## monoclinic SnBeAsP [Cc, #9]
evGW0 from r²SCAN results
least direct gap by evGW0: 1.75 eV